previously adsorbate-free (111) face of Cu2O loaded with 9.7 HBr per square nanometer, 1.24 nm² cell by r²SCAN+rVV10 (remark: a rebuilt layer, which a real surface needn't reach; from a provisional projection) → mean ICOHP per Br–Cu bond for added Br coordinated to 2 Cu and lying more than 0.6 Å below at least one of them -1.75 eV, average Br-Cu bond order (ICOBI) for added Br bonded to 2 Cu (at least one of them more than 0.6 Å above the Br) 0.28